First-principles data

HgTe (F-43m), (1 1 0) face, 4.6 Å thick layer
functional: PW91
EA: 3.56 eV
measured: HgTe (F-43m): electron affinity 5.5 eV

La<sub>2</sub>O<sub>2</sub>Bi<sub>2</sub>SeS<sub>3</sub>, two-dimensional structure
functional: PBE
remark: doubtful
EA: 4.62 eV